First-principles data

Formula, Space group, Case, Method, Result
BiScTe3, R3m, "F-on-Te substitution, on the 3a site, fractional coordinates 0, 0, 0.82", r2SCAN+rVV10 with HSE06 band edges, transition level above valence band (+1/-1) 0.90 eV; transition level below conduction band (+1/-1) 0.38 eV
diamond cubic Si, Fd-3m, Ga on Si's site next to Ga on Si's site, r2SCAN meta-GGA, transition level above valence band (0/-1) 0.27 eV; transition level above valence band (-1/-2) 0.66 eV
CdGaSbSe, R3m, Si-on-Ga substitution, r2SCAN+rVV10 with HSE06 band edges, transition level above valence band (+1/0) 0.96 eV; transition level below conduction band (+1/0) 0.01 eV
Ga2TeS2, I41md, F-on-Te substitution, HSE06 hybrid DFT, transition level above valence band (+1/0) 1.44 eV; transition level below conduction band (+1/0) 1.57 eV; transition level above valence band (0/-1) 1.59 eV; transition level below conduction band (0/-1) 1.43 eV